I-adsorbed ZrN(100) (θ = 4.8 I/nm², initially adsorbate-free surface), 0.84 nm² surface cell by r2SCAN+rVV10 => mean Bader charge before the modification (surface Zr bonded to 1 I of the added atoms) 1.99 e, mean Bader charge after the modification (surface Zr bonded to 1 I of the added atoms) 2.16 e, mean length of the intact back bonds to N before the modification (surface Zr bonded to 1 I of the added atoms) 2.268 Å, mean length of the intact back bonds to N after the modification (surface Zr bonded to 1 I of the added atoms) 2.303 Å